Computed values

- RuAl8 (I4/mmm): r²SCAN-L (remark: doubtful: it includes the strain energy of another functional's geometry) formation energy from the elements -0.2 eV/atom
- MgCd2STe2(010) surface (Cm), 11.0 Å film: DFT (PBEsol) EA 3.9 eV
- TiTa2W2Mo4 (C2/m): hybrid DFT (HSE06) (remark: doubtful: it includes the strain energy of another functional's geometry) formation energy from the elements -0.1 eV/atom
- SrNi2As2O8 (R-3), Cl(O) defect (4-fold site), 1 in 32: evGW0@r²SCAN computed largest eigenvalue gap in the neighborhood of the Fermi level 2.382 eV, computed occupied-unoccupied gap 2.382 eV
- InGaS2 (I4/mcm), Hg(Ga) defect, 1 in 8: DFT (PBEsol) substitutional energy 1.9 eV
- Co3Si (I4/mmm), As(Si) defect, 1 in 8: DFT (r2SCAN) electronic DOS in a window of about ±0.4 eV centered on the Fermi energy 0.987 states/eV per atom, spin polarization ratio near the Fermi energy -61.75 %, total magnetic moment per cell 27.37 μB, largest atomic spin magnetic moment 1.639 μB
- Mo3Co (Pm-3n), Fe substituting for Co, 1 in 8: MS1 electronic DOS in a window of about ±0.4 eV centered on the Fermi energy 0.846 states/eV per atom, spin polarization ratio near the Fermi energy -15.48 %, total magnetic moment per cell 15.49 μB, largest atomic spin magnetic moment 2.296 μB
- elemental silicon (P2_1/m), He(i)^0 defect, 36-atom cell, from the pure elements: optPBE-vdW (remark: doubtful: it includes the strain energy of another functional's geometry) E_form 0.2 eV